{"compound": "orthorhombic Co2W", "space_group": "#71", "method": "PBEsol+DMFT", "largest long-lived d-shell local moment in the paramagnetic state [μ_B]": 0.303, "largest unscreened (instantaneous) d-shell local moment [μ_B]": 1.476, "mass enhancement factor": 1.525}